Relaxed structures from a DFT study of Fe on Si's site in SiC (F-43m); 3C polytype

They can include metastable forms, forms that only their symmetry keeps from distorting, and reference structures, such as a clean host or a free molecule. Many lattices were held, and may come from another functional. Learned potentials proposed many of the starting structures, and made any amorphous part.

A supercell with the defect (108 C, 1 Fe and 107 Si atoms, charge +1, net moment 1 μB), relaxed in HSE06:
216
Lattice="0 13.0701 0 -13.0701 0 0 0 0 13.0701" pbc="T T T"
Si -8.706 0 0
Si -4.364 0 0
Fe 0.001 0.001 -0.001
Si -6.535 2.179 0
Si -2.192 2.19 0.026
Si -4.359 4.359 0.004
Si 0 4.362 0
Si -10.891 6.535 0
Si -6.535 6.535 0
Si -2.179 6.535 0
Si -8.711 8.711 0.004
Si 0 8.708 0
Si -10.878 10.88 0.026
Si -6.535 10.891 0
C -11.965 1.089 1.089
C -7.624 1.089 1.089
C -3.277 1.093 1.094
C -9.803 3.265 1.089
C -5.448 3.269 1.09
C -1.092 3.272 1.092
C -11.981 5.445 1.089
C -7.625 5.445 1.09
C -3.268 5.447 1.09
C -9.802 7.623 1.09
C -5.444 7.625 1.09
C -1.089 7.625 1.089
C -11.979 9.798 1.092
C -7.622 9.801 1.09
C -3.266 9.805 1.089
C -9.793 11.976 1.094
C -5.446 11.981 1.089
C -1.104 11.983 1.088
Si -6.535 0 2.18
Si -2.192 0.025 2.189
Si -8.711 2.177 2.177
Si -4.366 2.184 2.185
Si -0.024 2.183 2.183
Si -10.892 4.358 2.176
Si -6.536 4.358 2.18
Si -2.184 4.364 2.184
Si -8.713 6.534 2.18
Si -4.357 6.536 2.18
Si 0 6.535 2.179
Si -10.887 8.706 2.184
Si -6.533 8.712 2.18
Si -2.178 8.713 2.176
Si -13.046 10.887 2.183
Si -8.704 10.885 2.185
Si -4.359 10.893 2.177
Si -10.878 13.044 2.19
C -9.803 1.089 3.265
C -5.448 1.09 3.269
C -1.091 1.091 3.273
C -11.98 3.261 3.261
C -7.626 3.267 3.267
C -3.269 3.268 3.269
C -9.804 5.444 3.266
C -5.446 5.446 3.268
C -1.089 5.447 3.268
C -11.981 7.623 3.268
C -7.624 7.624 3.268
C -3.266 7.626 3.266
C -9.802 9.801 3.269
C -5.444 9.803 3.267
C -1.09 9.81 3.26
C -11.979 11.978 3.273
C -7.622 11.98 3.269
C -3.267 11.981 3.265
Si -4.359 0.004 4.359
Si 0 0 4.362
Si -10.892 2.176 4.358
Si -6.536 2.18 4.358
Si -2.183 2.184 4.364
Si -8.714 4.357 4.357
Si -4.359 4.359 4.359
Si -0.004 4.356 4.356
Si -10.891 6.534 4.357
Si -6.535 6.535 4.358
Si -2.179 6.536 4.357
Si -13.067 8.714 4.356
Si -8.711 8.711 4.359
Si -4.356 8.713 4.357
Si -10.887 10.886 4.364
Si -6.534 10.89 4.358
Si -2.178 10.894 4.358
Si -8.711 13.066 4.359
C -11.981 1.089 5.445
C -7.625 1.09 5.446
C -3.268 1.09 5.447
C -9.804 3.266 5.444
C -5.446 3.268 5.446
C -1.089 3.268 5.447
C -11.981 5.444 5.444
C -7.625 5.445 5.445
C -3.267 5.446 5.446
C -9.803 7.624 5.446
C -5.445 7.625 5.445
C -1.09 7.626 5.444
C -11.981 9.802 5.447
C -7.624 9.802 5.446
C -3.266 9.804 5.444
C -9.802 11.98 5.447
C -5.444 11.98 5.445
C -1.089 11.981 5.445
Si -10.891 0 6.535
Si -6.535 0 6.535
Si -2.179 0 6.535
Si -8.713 2.179 6.534
Si -4.357 2.18 6.536
Si 0 2.179 6.535
Si -10.891 4.357 6.534
Si -6.535 4.358 6.535
Si -2.179 4.357 6.536
Si -8.713 6.535 6.535
Si -4.357 6.535 6.535
Si 0 6.535 6.535
Si -10.891 8.713 6.536
Si -6.535 8.712 6.535
Si -2.179 8.713 6.534
Si -8.713 10.89 6.536
Si -4.357 10.89 6.534
Si 0 10.891 6.535
C -9.802 1.09 7.623
C -5.445 1.09 7.625
C -1.089 1.089 7.625
C -11.981 3.268 7.623
C -7.624 3.268 7.624
C -3.266 3.266 7.626
C -9.803 5.446 7.624
C -5.445 5.445 7.625
C -1.09 5.444 7.626
C -11.981 7.626 7.626
C -7.625 7.625 7.625
C -3.267 7.624 7.624
C -9.804 9.804 7.626
C -5.446 9.802 7.624
C -1.089 9.802 7.623
C -11.981 11.981 7.625
C -7.625 11.98 7.625
C -3.268 11.98 7.623
Si -8.711 0.004 8.711
Si 0 0 8.708
Si -10.887 2.184 8.706
Si -6.534 2.18 8.712
Si -2.178 2.176 8.712
Si -13.067 4.356 8.714
Si -8.711 4.359 8.711
Si -4.356 4.357 8.713
Si -10.891 6.536 8.713
Si -6.535 6.535 8.712
Si -2.179 6.534 8.713
Si -8.714 8.713 8.713
Si -4.359 8.711 8.711
Si -0.004 8.714 8.714
Si -10.892 10.894 8.712
Si -6.536 10.89 8.712
Si -2.183 10.886 8.706
Si -4.359 13.066 8.711
C -11.979 1.091 9.798
C -7.622 1.09 9.801
C -3.267 1.089 9.805
C -9.802 3.268 9.802
C -5.444 3.267 9.803
C -1.09 3.261 9.809
C -11.981 5.447 9.802
C -7.624 5.446 9.802
C -3.266 5.444 9.804
C -9.804 7.626 9.804
C -5.446 7.624 9.802
C -1.089 7.623 9.802
C -11.98 9.809 9.809
C -7.626 9.803 9.803
C -3.269 9.801 9.802
C -9.803 11.981 9.805
C -5.448 11.98 9.801
C -1.091 11.978 9.798
Si -10.878 0.025 10.88
Si -6.535 0 10.891
Si -13.047 2.183 10.887
Si -8.704 2.184 10.886
Si -4.359 2.177 10.893
Si -10.887 4.364 10.886
Si -6.534 4.358 10.89
Si -2.178 4.358 10.894
Si -8.713 6.536 10.891
Si -4.357 6.534 10.891
Si 0 6.535 10.892
Si -10.892 8.712 10.894
Si -6.536 8.712 10.89
Si -2.183 8.706 10.886
Si -8.711 10.893 10.893
Si -4.366 10.885 10.886
Si -0.024 10.887 10.887
Si -2.192 13.044 10.88
C -9.793 1.093 11.977
C -5.446 1.089 11.981
C -1.106 1.089 11.982
C -11.979 3.272 11.979
C -7.622 3.269 11.98
C -3.267 3.265 11.981
C -9.802 5.447 11.98
C -5.445 5.445 11.98
C -1.089 5.445 11.981
C -11.981 7.625 11.981
C -7.625 7.624 11.98
C -3.268 7.623 11.981
C -9.803 9.805 11.981
C -5.448 9.801 11.98
C -1.091 9.798 11.979
C -11.965 11.981 11.981
C -7.624 11.981 11.981
C -3.277 11.976 11.977
Si -10.878 2.19 13.045
Si -2.191 10.881 13.045
Si -8.711 4.359 13.066
Si -4.359 8.712 13.066

A supercell with the defect (108 C, 1 Fe and 107 Si atoms, charge +1, net moment 3 μB), relaxed in HSE06:
216
Lattice="0 13.0701 0 -13.0701 0 0 0 0 13.0701" pbc="T T T"
Si -4.361 -0.001 0.001
Si -6.533 2.18 -0.001
Si -2.188 2.187 0.029
Si -4.357 4.359 0.005
Si -10.891 6.537 -0.001
Si -6.535 6.535 0.001
Si -2.179 6.536 0
Si -8.711 8.713 0.005
Si -4.363 8.708 0
Si -0.001 8.71 0.001
Si -10.882 10.882 0.028
Si -6.534 10.891 0
Si -2.194 10.876 0.004
Fe -0.013 13.056 0.014
C -11.936 1.134 1.095
C -7.623 1.09 1.088
C -3.27 1.086 1.094
C -9.795 3.275 1.086
C -5.445 3.267 1.09
C -1.091 3.275 1.091
C -11.98 5.447 1.088
C -7.623 5.447 1.089
C -3.268 5.447 1.09
C -9.803 7.625 1.09
C -5.449 7.621 1.091
C -1.09 7.625 1.09
C -11.985 9.801 1.094
C -7.623 9.802 1.09
C -3.279 9.791 1.093
C -1.138 11.934 1.137
C -9.795 11.979 1.09
C -5.445 11.98 1.09
Si -6.534 0 2.179
Si -8.71 2.18 2.174
Si -4.361 2.18 2.184
Si -0.029 2.187 2.188
Si -10.89 4.36 2.174
Si -6.535 4.357 2.179
Si -2.184 4.365 2.184
Si -8.713 6.535 2.179
Si -4.359 6.535 2.181
Si 0 6.536 2.179
Si -10.891 8.709 2.183
Si -6.535 8.711 2.181
Si -2.182 8.709 2.182
Si -8.705 10.886 2.184
Si -4.361 10.888 2.182
Si -0.005 10.877 2.193
Si -10.882 13.041 2.188
Si -2.194 13.066 2.194
C -9.806 1.092 3.262
C -5.447 1.089 3.269
C -1.094 1.086 3.269
C -11.979 3.264 3.262
C -7.625 3.267 3.266
C -3.268 3.268 3.268
C -9.803 5.445 3.266
C -5.447 5.445 3.268
C -1.09 5.447 3.268
C -11.981 7.623 3.269
C -7.625 7.624 3.268
C -3.27 7.622 3.27
C -9.803 9.803 3.267
C -5.448 9.8 3.27
C -1.093 9.791 3.279
C -11.985 11.976 3.269
C -7.623 11.98 3.268
C -3.279 11.977 3.279
Si -4.363 0 4.363
Si -0.001 -0.001 4.361
Si -10.893 2.177 4.358
Si -6.535 2.18 4.356
Si -2.183 2.18 4.361
Si -8.713 4.357 4.355
Si -4.359 4.358 4.359
Si -0.005 4.359 4.357
Si -10.891 6.535 4.356
Si -6.536 6.535 4.358
Si -2.181 6.535 4.359
Si -8.712 8.712 4.358
Si -4.359 8.711 4.359
Si 0 8.708 4.362
Si -10.891 10.887 4.361
Si -6.535 10.89 4.359
Si -2.183 10.888 4.361
Si -8.712 13.065 4.357
C -11.981 1.089 5.444
C -7.625 1.09 5.443
C -3.269 1.089 5.447
C -9.802 3.268 5.442
C -5.445 3.267 5.446
C -1.09 3.267 5.445
C -11.98 5.445 5.443
C -7.625 5.445 5.445
C -3.268 5.445 5.447
C -9.803 7.625 5.445
C -5.447 7.623 5.447
C -1.091 7.621 5.449
C -11.981 9.801 5.447
C -7.625 9.802 5.446
C -3.27 9.8 5.448
C -9.803 11.98 5.445
C -5.449 11.98 5.449
C -1.09 11.98 5.445
Si -10.891 0.001 6.533
Si -6.535 -0.001 6.535
Si -2.179 0 6.534
Si -8.711 2.181 6.532
Si -4.356 2.179 6.535
Si 0.001 2.18 6.533
Si -10.889 4.359 6.532
Si -6.534 4.358 6.534
Si -2.179 4.357 6.535
Si -8.712 6.536 6.534
Si -4.358 6.535 6.536
Si -0.001 6.535 6.535
Si -10.891 8.714 6.535
Si -6.535 8.712 6.535
Si -2.181 8.711 6.535
Si -8.713 10.891 6.535
Si -4.359 10.89 6.535
Si 0 10.891 6.534
C -9.799 1.091 7.619
C -5.443 1.09 7.625
C -1.088 1.09 7.623
C -11.979 3.271 7.619
C -7.622 3.269 7.622
C -3.266 3.267 7.625
C -9.801 5.448 7.622
C -5.445 5.445 7.625
C -1.089 5.447 7.623
C -11.98 7.627 7.625
C -7.625 7.625 7.625
C -3.268 7.623 7.625
C -9.803 9.804 7.625
C -5.447 9.802 7.625
C -1.09 9.802 7.623
C -11.98 11.982 7.623
C -7.623 11.981 7.623
C -3.268 11.98 7.623
Si -13.067 0.003 8.706
Si -8.706 0.006 8.706
Si -10.883 2.187 8.701
Si -6.532 2.181 8.711
Si -2.173 2.18 8.71
Si -13.064 4.364 8.706
Si -8.709 4.361 8.709
Si -4.355 4.357 8.713
Si -10.889 6.538 8.711
Si -6.534 6.536 8.712
Si -2.179 6.535 8.713
Si -8.713 8.715 8.713
Si -4.359 8.711 8.712
Si -0.005 8.713 8.711
Si -10.89 10.896 8.71
Si -6.535 10.891 8.713
Si -2.184 10.886 8.705
Si -4.357 13.065 8.712
C -11.973 1.097 9.789
C -7.619 1.091 9.799
C -3.262 1.091 9.806
C -9.798 3.272 9.798
C -5.442 3.268 9.803
C -1.086 3.275 9.795
C -7.622 5.448 9.801
C -3.266 5.445 9.803
C -11.979 5.451 9.799
C -9.802 7.628 9.802
C -5.445 7.625 9.803
C -1.09 7.625 9.803
C -11.978 9.808 9.806
C -7.625 9.804 9.803
C -3.268 9.802 9.803
C -9.795 11.984 9.795
C -5.445 11.98 9.803
C -1.09 11.979 9.795
Si -10.868 0.03 10.868
Si -6.533 0.001 10.89
Si -13.04 2.201 10.869
Si -8.701 2.187 10.883
Si -4.358 2.177 10.893
Si -10.883 4.369 10.883
Si -6.532 4.359 10.889
Si -2.174 4.36 10.891
Si -8.711 6.538 10.889
Si -4.356 6.535 10.891
Si 0.001 6.537 10.89
Si -10.893 8.712 10.893
Si -6.535 8.714 10.891
Si -2.183 8.709 10.89
Si -8.71 10.896 10.89
Si -4.361 10.887 10.89
Si -0.029 10.882 10.883
Si -2.188 13.041 10.883
C -1.096 1.133 11.937
C -11.936 11.975 11.936
C -9.789 1.097 11.973
C -5.444 1.089 11.981
C -11.973 3.28 11.973
C -7.619 3.271 11.979
C -3.262 3.264 11.979
C -5.443 5.445 11.98
C -1.088 5.447 11.98
C -9.799 5.451 11.979
C -11.981 7.626 11.981
C -7.625 7.627 11.98
C -3.269 7.623 11.981
C -9.806 9.808 11.978
C -5.447 9.801 11.981
C -1.094 9.801 11.985
C -7.623 11.982 11.98
C -3.27 11.976 11.984
Si -10.868 2.201 13.04
Si -8.706 0.003 13.067
Si -13.068 4.364 13.068
Si -8.706 4.364 13.064
